According to r²SCAN, CaMgPd2 (P4/mmm, No. 123) has a lightness (L*) of 84, a redness (a*) of 1, a CIE 1976 b* coordinate of 11 and a chroma C* of 11.
At the r2SCAN+rVV10 level, Ba2Pd3SnSb4 (P-4m2, No. 115) shows a lightness (L*) of 74, a redness (a*) of 1, a CIE 1976 b* coordinate of 3 and a chroma C* of 3.
According to r²SCAN, HfZr2Sn (P4/mmm, No. 123) has a lightness (L*) of 75, a redness (a*) of 3, a CIE 1976 b* coordinate of -4 and a chroma C* of 5.
At the r²SCAN level, Sr2Rh (Pnma) shows a lightness (L*) of 74, a redness (a*) of 1, a CIE 1976 b* coordinate of -3 and a chroma C* of 4.